Calculations on IrSF (P3m1) (at 4 GPa) with rVV10 yield a volume of 14.9 Å³ per atom.